Simulation summary

Crystal & System & Functional & Si–O distance in the product (broken bond) [Å] & BO_Mayer(Si–O) of the broken bond in the product & Si-O distance (shorter new bond in the product) [Å] & Si-O Mayer bond order (shorter new bond in the product) & Si-O distance (longer new bond in the product) [Å] & Si-O Mayer bond order (longer new bond in the product) \\
\hline
gas-phase reaction Si(CH3)3(OCH3) + cyclo[OSiH2OSiH2] → Si(CH3)3(OSiH2OSiH2OCH3) & second reactant: a molecular model of a siloxane ring of two Si; surface modeled: silica & ωB97X-D3(BJ) & 3.74 & 0.00 & 1.64 & 1.16 & 1.66 & 1.02 \\